According to r2SCAN, BaCa<sub>2</sub>Cu<sub>2</sub>Ge<sub>2</sub> (R-3m) has an intensity reflection coefficient at 450 nm of 50 %, an intensity reflection coefficient at 550 nm of 45 %, an intensity reflection coefficient at 633 nm of 46 % and an intensity reflection coefficient at 650 nm of 46 %.